* Br5 H1 K6 in C2/m: r²SCAN+rVV10 electron mass (at 5° from [101]) 0.97 m_e, electron mass (at 5° from [10−1]) 1.1 m_e, electron mass (along b) 1.2 m_e